At the PET-OMat-S (machine-learned potential) level, tetragonal CoHf4Ru (I422) shows a G_VRH of 15.14 GPa, a Young's modulus (Voigt–Reuss–Hill average) of 43.67 GPa, an elastic tensor component C11 of 177.5 GPa, an elastic tensor component C12 of 142.8 GPa, an elastic tensor component C13 of 93.13 GPa and an elastic tensor component C33 of 150.8 GPa.
At the HSE06 level, trigonal Hg2PbSeTe2 (P3m1) shows a calculated band gap of 0.00 eV.
At the HSE06 level, TiAlN2 (I41/amd) shows an E_f of -1.45 eV per atom.
According to HSE06, monoclinic ordered Mg0.25Zn0.75Se0.75Te0.25 (Cm) has a volume of 25.4 Å³/atom.
At the HSE06 level, trigonal Al2C2Hf3Nb (P3m1) shows a DOS within ~0.2 eV of EF of 0.220 states/eV per atom.
According to HSE06, SrCaSi4 (I-4m2) (remark: doubtful: it includes the strain energy of another functional's geometry) has an E_f of -0.32 eV per atom.
According to PBEsol, monoclinic CdO8Sn3Zn (Cm) has a volume of 13.0 Å³/atom.
According to PET-OMat-S (machine-learned potential), orthorhombic HfPt3Zn3Zr2 (Amm2) has a G_VRH of 53.01 GPa, a Young's modulus (Voigt–Reuss–Hill average) of 141.7 GPa, a maximum zone-centre vibrational frequency of the computational cell of 207.1 cm-1, a ΔE_mix vs. P-62m ZrPtZn and P-62m HfPtZn of -0.377 meV atom⁻¹, a Poisson's ratio (Voigt–Reuss–Hill average) of 0.337 and a vL (polycrystal) of 4.237 km/s.
In experiments on BeO (P63mc), the band gap is 10.5 eV (300 K, average over anisotropy). At the MS-B86bl level, hexagonal BeO (beryllium monoxide) (P63/m) shows a calculated minimum direct band gap of 7.027 eV.
According to MS0, BeCd2Se3 (P3m1) has an electron band mass of 0.14 mₑ.
At the PET-OMat-S (machine-learned potential) level, tetragonal AgNiTi4 (P4/mmm) shows a G_VRH of 55.66 GPa, a Young's modulus (Voigt–Reuss–Hill average) of 144.7 GPa, an elastic tensor component C11 of 194.5 GPa, an elastic tensor component C12 of 65.75 GPa, an elastic tensor component C13 of 100.1 GPa and an elastic tensor component C33 of 162.3 GPa.
At the PBE0-1/3 level, tetragonal As4CdGa2Sn (I-42m) shows a volume of 25.2 Å³/atom.
According to MACE-MPA-0 (machine-learned potential), tetragonal ordered PdIn0.5Ga0.5 (P4/mmm) has an E_f of -0.55 eV per atom.
According to HSE06, monoclinic ordered In0.25Ga0.25Al0.5Sb0.5As0.5 (Cm) (under uniaxial strain of +1.2% in the [010] direction) (remark: without LO-TO splitting) has a highest phonon wavenumber at q = 0 (without LO–TO splitting) of 339 cm-1.
At the HSE06 level, tetragonal NbPd (P4/mmm) shows a calculated band gap of 0.00 eV.
At the PBEsol level, orthorhombic Cu2NiP4PtSr4 (Imm2) (biaxially strained by +2% in the (001) plane, cell otherwise fixed) shows a ΔE vs. the undeformed cell of 8.882 meV atom⁻¹ and a mean in-plane stress σ∥ (positive = tensile) of 3.413 GPa.